Computed values

PBEsol run on In1 Pd2 in C2/m, no. 12, (110) surface, 3.7 Å thick film finished: work function = 4.45 eV
LDA run on Nb1 Rh5 in Cmmm, no. 65, (100) surface, 3.8 Å thick film finished: work function = 4.82 eV
PBEsol run on TiCoAl4 in Amm2, (010) surface, 7.8 Å film finished: work function = 4.34 eV
HSE06 run on Ca1 Rh1 Zn1 in Pnma, no. 62, (010) surface, 4.4 Å thick film finished: work function = 3.13 eV
vdW-DF-cx run on ScAu8Ag2, (100) film, about 14 Å thick (on the ordered crystal's own axes), with Zn for the outermost Ag finished: work function = 4.20 eV
HSE03 run on ScCo2 in P63/mmc, (10-10) surface, 12.4 Å film finished: work function = 3.49 eV
optPBE-vdW run on In2 La1 Ni9 in P4/mbm, no. 127, (100) surface, 12.3 Å thick film finished: work function = 4.72 eV
vdW-DF-cx run on Hf5 N6 Y1 in C2/m, no. 12, (010) surface, 14.5 Å thick film finished: work function = 3.11 eV